Q: What does GLLB-SC give for Si-I(111) surface (H-terminated 18.9 Å slab)?
A: The calculated band gap is 1.5 eV.
In the lab, bulk Si (Fd-3m) shows a band gap of 1.11 eV (300 K).